r2SCAN+U predicts that FeSb3(PO4)4 (Pm, no. 6) has a volume of 13.4 Å³/atom.
r2SCAN+rVV10 predicts that Rb2NbCl5F (I4mm, no. 107) has a volume of 26.7 Å³/atom.
r2SCAN gives Ti2NbSi (Cmcm, no. 63) a volume of 16.3 Å³/atom.
r2SCAN gives RhPtGe2 (P21/m, no. 11) a mean Bader effective charge QB of Rh of -0.39 e, a mean Bader effective charge QB of Pt of -0.69 e and a mean Bader effective charge QB of Ge of 0.54 e.
r2SCAN+rVV10 predicts that Cs3Rb2TlCl6 (C2/m, no. 12) has a formation energy relative to the convex hull of 32 meV/atom, a cohesive energy (E_coh) of 3.29 eV/atom, a crystal density of 3.64 g cm⁻³ and a formation enthalpy with spin-orbit coupling of -2.086 eV/atom.
r2SCAN gives Mn3C2 (R-3c, no. 167) a relative change in magnetic moment per unit volumetric strain, (dM/M)/(dV/V) of 0.75 and a K of 241 GPa.
r2SCAN gives CoGa3 (Pnma) a closest Co–Ga contact distance of 2.41 Å.
r2SCAN predicts that Sr2Rh3Sn (R-3m, no. 166) has a G of 42.7 GPa, an E of 112 GPa, a Poisson's ratio of 0.31, a crystal density of 8.11 g cm⁻³, a K of 99.3 GPa and an elastic anisotropy (universal index) of 0.39.